Calculated properties

At the r2SCAN+U level, TlFe3(SO4)2(OH)6 (R-3m) (at 300 K) shows a lattice thermal conductivity (a) of 1.8 W/(m K), a lattice thermal conductivity (b) of 1.8 W/(m K) and a lattice thermal conductivity (c) of 1.6 W/(m K).